Calculated properties

| Formula | Space group | System | Method | Energy relative to the unstrained cell [meV/atom] | Mean in-plane stress, positive in tension [GPa] |
|---|---|---|---|---|---|
| 2H-silicon carbide | P63mc, hexagonal | (10-10) in-plane biaxial strain of -0.75% | PET-OMat-S+D3(BJ) (machine-learned potential) | 2.002 | -4.232 |